Calculated properties

SiC in P63mc, interstitial Al at the C core of the basal 90° Shockley partial, 4H polytype, Burgers vector 1/3⟨1-100⟩, line along ⟨11-20⟩, glide plane (0001), core structure: glide set, with the double-period reconstruction, one defect per 12.3 Å of line | dielectric-dependent r²SCAN hybrid on r²SCAN geometries (remark: the same calculation in r2SCAN missed its lab check in Si) | binding energy to the dislocation (positive if they attract, Fermi level at mid-gap, charge +1 at the core and +3 in the bulk) 3.73 eV
GaAs (gallium(III) arsenide) in F-43m, F_i at the As-terminated core of the 30° Shockley partial, Burgers vector 1/6⟨112⟩, line along ⟨110⟩, glide plane (111), core structure: glide set, with its core atoms paired along the line, one defect per 16.0 Å of line | HSE06 on r²SCAN geometries (remark: the same calculation in r2SCAN missed its lab check in Si; includes the potential of a charged line, which depends on the cell) | binding energy to the dislocation (positive if they attract, Fermi level 0.12 eV above the valence band) 0.95 eV | binding energy to the dislocation (positive if they attract, Fermi level 0.93 eV above the valence band) 1.17 eV